Calculated properties

HSE06 predicts that monoclinic Al2 Cu2 S3 Se1 [C2, monoclinic] has a HSE06 BTE lattice thermal conductivity κ_L in the best-conducting direction at 300 K of 5.81 W/(m·K).
HSE06 predicts that double perovskite La2NiTiO6 (temperature: 300) (remark: without scattering by spins) has a HSE06 BTE lattice thermal conductivity κ_L in the best-conducting direction at 300 K of 4.35 W/(m·K), a Tr(κ_L)/3 of the isotope-pure crystal at 300 K from the phonon Boltzmann equation with HSE06 of 4.08 W/(m·K), a κ_L along a at 300 K (HSE06, BTE) of 4.33 W/(m·K), a b-axis lattice thermal conductivity at 300 K (HSE06, phonon BTE) of 3.56 W/(m·K) and a c-axis κ_l at T = 300 K obtained by solving the BTE at the HSE06 level of 4.35 W/(m·K).
HSE06 gives rhombohedral Ca2 O8 Sr1 V2 [R-3, rhombohedral] (temperature: 300) a HSE06 BTE lattice thermal conductivity κ_L in the best-conducting direction at 300 K of 1.93 W/(m·K), a Tr(κ_L)/3 of the isotope-pure crystal at 300 K from the phonon Boltzmann equation with HSE06 of 1.65 W/(m·K), a τ_4ph⁻¹/τ_tot⁻¹ for heat-carrying phonons at T = 300 K (HSE06, Boltzmann equation) of 22.4 %, a phonon MFP at 50% of cumulative κ_L at 300 K from the HSE06 Boltzmann transport equation of 2.3 nm, a κ_L along a at 300 K (HSE06, BTE) of 1.51 W/(m·K) and a b-axis lattice thermal conductivity at 300 K (HSE06, phonon BTE) of 1.51 W/(m·K).
HSE06 predicts that Y2Be2SiO7 [P-421m] (temperature: 300) has a HSE06 BTE lattice thermal conductivity κ_L in the best-conducting direction at 300 K of 7.60 W/(m·K), a Tr(κ_L)/3 of the isotope-pure crystal at 300 K from the phonon Boltzmann equation with HSE06 of 7.11 W/(m·K), a τ_4ph⁻¹/τ_tot⁻¹ for heat-carrying phonons at T = 300 K (HSE06, Boltzmann equation) of 6.6 %, a phonon MFP at 50% of cumulative κ_L at 300 K from the HSE06 Boltzmann transport equation of 63.4 nm, a κ_L along a at 300 K (HSE06, BTE) of 6.85 W/(m·K) and a b-axis lattice thermal conductivity at 300 K (HSE06, phonon BTE) of 6.85 W/(m·K).
HSE06 gives monoclinic Ag2 Ga1 In1 Se2 Te2 [C2, monoclinic] (temperature: 300) a HSE06 BTE lattice thermal conductivity κ_L in the best-conducting direction at 300 K of 1.03 W/(m·K), a Tr(κ_L)/3 of the isotope-pure crystal at 300 K from the phonon Boltzmann equation with HSE06 of 0.92 W/(m·K), a τ_4ph⁻¹/τ_tot⁻¹ for heat-carrying phonons at T = 300 K (HSE06, Boltzmann equation) of 25.9 %, a phonon MFP at 50% of cumulative κ_L at 300 K from the HSE06 Boltzmann transport equation of 47.9 nm, a κ_L along a at 300 K (HSE06, BTE) of 1.01 W/(m·K) and a b-axis lattice thermal conductivity at 300 K (HSE06, phonon BTE) of 0.83 W/(m·K).
HSE06 predicts that rhombohedral Au1 La1 O2 [R-3m, rhombohedral] has a HSE06 BTE lattice thermal conductivity κ_L in the best-conducting direction at 300 K of 11.58 W/(m·K).
HSE06 gives tetragonal Ge2 O7 Sr3 [I4/mmm, tetragonal] (temperature: 300) a HSE06 BTE lattice thermal conductivity κ_L in the best-conducting direction at 300 K of 8.67 W/(m·K), a Tr(κ_L)/3 of the isotope-pure crystal at 300 K from the phonon Boltzmann equation with HSE06 of 7.41 W/(m·K), a τ_4ph⁻¹/τ_tot⁻¹ for heat-carrying phonons at T = 300 K (HSE06, Boltzmann equation) of 6.0 %, a phonon MFP at 50% of cumulative κ_L at 300 K from the HSE06 Boltzmann transport equation of 28.6 nm, a κ_L along a at 300 K (HSE06, BTE) of 8.67 W/(m·K) and a b-axis lattice thermal conductivity at 300 K (HSE06, phonon BTE) of 8.67 W/(m·K).
HSE06 gives ZnSiAsP [I212121] (temperature: 300) a HSE06 BTE lattice thermal conductivity κ_L in the best-conducting direction at 300 K of 20.10 W/(m·K), a Tr(κ_L)/3 of the isotope-pure crystal at 300 K from the phonon Boltzmann equation with HSE06 of 20.38 W/(m·K), a τ_4ph⁻¹/τ_tot⁻¹ for heat-carrying phonons at T = 300 K (HSE06, Boltzmann equation) of 6.9 %, a phonon MFP at 50% of cumulative κ_L at 300 K from the HSE06 Boltzmann transport equation of 336.3 nm, a κ_L along a at 300 K (HSE06, BTE) of 20.10 W/(m·K) and a b-axis lattice thermal conductivity at 300 K (HSE06, phonon BTE) of 19.93 W/(m·K).
HSE06 gives delafossite AgScO2 [R-3m, rhombohedral] (temperature: 300) a HSE06 BTE lattice thermal conductivity κ_L in the best-conducting direction at 300 K of 32.86 W/(m·K), a Tr(κ_L)/3 of the isotope-pure crystal at 300 K from the phonon Boltzmann equation with HSE06 of 25.41 W/(m·K), a τ_4ph⁻¹/τ_tot⁻¹ for heat-carrying phonons at T = 300 K (HSE06, Boltzmann equation) of 14.8 %, a phonon MFP at 50% of cumulative κ_L at 300 K from the HSE06 Boltzmann transport equation of 61.3 nm, a κ_L along a at 300 K (HSE06, BTE) of 21.43 W/(m·K) and a b-axis lattice thermal conductivity at 300 K (HSE06, phonon BTE) of 21.43 W/(m·K).
HSE06 predicts that orthorhombic MgSnN2 has a HSE06 BTE lattice thermal conductivity κ_L in the best-conducting direction at 300 K of 48.94 W/(m·K).
HSE06 predicts that AgMg2InS4 [I-42m] (temperature: 300) has a HSE06 BTE lattice thermal conductivity κ_L in the best-conducting direction at 300 K of 4.07 W/(m·K), a Tr(κ_L)/3 of the isotope-pure crystal at 300 K from the phonon Boltzmann equation with HSE06 of 3.71 W/(m·K), a τ_4ph⁻¹/τ_tot⁻¹ for heat-carrying phonons at T = 300 K (HSE06, Boltzmann equation) of 22.5 %, a phonon MFP at 50% of cumulative κ_L at 300 K from the HSE06 Boltzmann transport equation of 52.1 nm, a κ_L along a at 300 K (HSE06, BTE) of 4.07 W/(m·K) and a b-axis lattice thermal conductivity at 300 K (HSE06, phonon BTE) of 4.07 W/(m·K).
HSE06 predicts that rhombohedral O12 P3 Ti2 V1 [R3c, rhombohedral] (temperature: 300) (remark: without scattering by spins, k-mesh untested) has a HSE06 BTE lattice thermal conductivity κ_L in the best-conducting direction at 300 K of 5.66 W/(m·K), a Tr(κ_L)/3 of the isotope-pure crystal at 300 K from the phonon Boltzmann equation with HSE06 of 5.46 W/(m·K), a κ_L along a at 300 K (HSE06, BTE) of 5.66 W/(m·K), a b-axis lattice thermal conductivity at 300 K (HSE06, phonon BTE) of 5.66 W/(m·K) and a c-axis κ_l at T = 300 K obtained by solving the BTE at the HSE06 level of 5.04 W/(m·K).
HSE06 predicts that cubic Mg3 Te4 Zn1 [P-43m, cubic] has a HSE06 BTE lattice thermal conductivity κ_L in the best-conducting direction at 300 K of 11.39 W/(m·K).
HSE06 predicts that trigonal Bi2 Ca1 Mg2 [P-3m1, trigonal] has a HSE06 BTE lattice thermal conductivity κ_L in the best-conducting direction at 300 K of 4.59 W/(m·K).
HSE06 gives thiospinel ZnCo2S4 (temperature: 300) a HSE06 BTE lattice thermal conductivity κ_L in the best-conducting direction at 300 K of 30.76 W/(m·K), a Tr(κ_L)/3 of the isotope-pure crystal at 300 K from the phonon Boltzmann equation with HSE06 of 31.85 W/(m·K), a τ_4ph⁻¹/τ_tot⁻¹ for heat-carrying phonons at T = 300 K (HSE06, Boltzmann equation) of 3.8 %, a phonon MFP at 50% of cumulative κ_L at 300 K from the HSE06 Boltzmann transport equation of 217.2 nm, a κ_L along a at 300 K (HSE06, BTE) of 30.76 W/(m·K) and a b-axis lattice thermal conductivity at 300 K (HSE06, phonon BTE) of 30.76 W/(m·K).
HSE06 predicts that tetragonal Fe1 Ga3 [P4_2/mnm, tetragonal] has a HSE06 BTE lattice thermal conductivity κ_L in the best-conducting direction at 300 K of 6.52 W/(m·K).
HSE06 gives baddeleyite-type TaON a HSE06 BTE lattice thermal conductivity κ_L in the best-conducting direction at 300 K of 26.39 W/(m·K).
HSE06 predicts that SrZnO2 [Pnma] has a HSE06 BTE lattice thermal conductivity κ_L in the best-conducting direction at 300 K of 6.20 W/(m·K).
HSE06 gives Sr3GaP3 [Cmce] (temperature: 300) a HSE06 BTE lattice thermal conductivity κ_L in the best-conducting direction at 300 K of 2.49 W/(m·K), a Tr(κ_L)/3 of the isotope-pure crystal at 300 K from the phonon Boltzmann equation with HSE06 of 2.24 W/(m·K), a τ_4ph⁻¹/τ_tot⁻¹ for heat-carrying phonons at T = 300 K (HSE06, Boltzmann equation) of 5.9 %, a phonon MFP at 50% of cumulative κ_L at 300 K from the HSE06 Boltzmann transport equation of 50.8 nm, a κ_L along a at 300 K (HSE06, BTE) of 1.99 W/(m·K) and a b-axis lattice thermal conductivity at 300 K (HSE06, phonon BTE) of 2.22 W/(m·K).
HSE06 predicts that Ga2AlN3 [Imm2] has a HSE06 BTE lattice thermal conductivity κ_L in the best-conducting direction at 300 K of 152.21 W/(m·K) and a HSE06 gain in phonon thermal conductivity at 300 K on removing isotope scattering of 8.0 %.
HSE06 gives orthorhombic Fe1 Ga1 Mg1 O4 [Imma, orthorhombic] (temperature: 300) (remark: without scattering by spins) a HSE06 BTE lattice thermal conductivity κ_L in the best-conducting direction at 300 K of 19.86 W/(m·K), a Tr(κ_L)/3 of the isotope-pure crystal at 300 K from the phonon Boltzmann equation with HSE06 of 19.73 W/(m·K), a κ_L along a at 300 K (HSE06, BTE) of 19.36 W/(m·K), a b-axis lattice thermal conductivity at 300 K (HSE06, phonon BTE) of 19.57 W/(m·K) and a c-axis κ_l at T = 300 K obtained by solving the BTE at the HSE06 level of 19.86 W/(m·K).
HSE06 gives tetragonal Cu1 Hg2 In1 S4 [I-4, tetragonal] (temperature: 300) a HSE06 BTE lattice thermal conductivity κ_L in the best-conducting direction at 300 K of 1.72 W/(m·K), a Tr(κ_L)/3 of the isotope-pure crystal at 300 K from the phonon Boltzmann equation with HSE06 of 1.70 W/(m·K), a τ_4ph⁻¹/τ_tot⁻¹ for heat-carrying phonons at T = 300 K (HSE06, Boltzmann equation) of 27.8 %, a phonon MFP at 50% of cumulative κ_L at 300 K from the HSE06 Boltzmann transport equation of 67.2 nm, a κ_L along a at 300 K (HSE06, BTE) of 1.72 W/(m·K) and a b-axis lattice thermal conductivity at 300 K (HSE06, phonon BTE) of 1.72 W/(m·K).
HSE06 predicts that orthorhombic N2 O3 Ti3 [Cmcm, orthorhombic] has a HSE06 BTE lattice thermal conductivity κ_L in the best-conducting direction at 300 K of 11.09 W/(m·K).
As measured, Mg2SiO4 (forsterite, Pnma) has a thermal conductivity of 5.1 W/(m K) (average value). HSE06 predicts that Mg2SiO4 [Fd-3m] (temperature: 300) has a HSE06 BTE lattice thermal conductivity κ_L in the best-conducting direction at 300 K of 30.49 W/(m·K), a Tr(κ_L)/3 of the isotope-pure crystal at 300 K from the phonon Boltzmann equation with HSE06 of 31.37 W/(m·K), a τ_4ph⁻¹/τ_tot⁻¹ for heat-carrying phonons at T = 300 K (HSE06, Boltzmann equation) of 3.7 %, a phonon MFP at 50% of cumulative κ_L at 300 K from the HSE06 Boltzmann transport equation of 56.6 nm, a κ_L along a at 300 K (HSE06, BTE) of 30.49 W/(m·K) and a b-axis lattice thermal conductivity at 300 K (HSE06, phonon BTE) of 30.49 W/(m·K).